Simulation summary

We ran r2SCAN on the (100) surface of MgSiO3 (P-1) and found that its ionization potential is 7.3 eV.

When S40 Ti37 (No. 187) is calculated with r2SCAN, the volume is 15 A^3/atom.

We ran PBEsol on the (001) facet of As2 Ba1 Ir1 (No. 63) and found that its surface energy γ is 0.8 J/m².

We ran r2SCAN+U on Ba4 Hf1 Mn3 O32 P8 (No. 12) and found that its volume is 14 A^3/atom.